(110) surface of molybdenum, initially bare, with 4.8 sulfur atoms added per square nanometer, recoil ejection of MoS from the surface, outward normal recoil on the MoS moiety as a whole, bridging ligands shared with neighbours included, surface coordination 10 Mo-Mo/1 Mo-S/2 S-Mo, Mo 1.74 Å down from the highest atom, 0.84 nm² surface cell, 0 K, 11.47 eV, one trajectory; r²SCAN molecular dynamics; magnetization integrated over the atomic spheres of the MoS at 13.99 fs 0.00 μ_B; magnetization integrated over the atomic spheres of the MoS at 27.81 fs 0.00 μ_B; magnetization integrated over the atomic spheres of the MoS at 42.6 fs 0.00 μ_B; magnetization integrated over the atomic spheres of the MoS at 59.45 fs 1.83 μ_B; magnetization integrated over the atomic spheres of the MoS at 79.73 fs 2.60 μ_B; magnetization integrated over the atomic spheres of the MoS at 105.84 fs 2.67 μ_B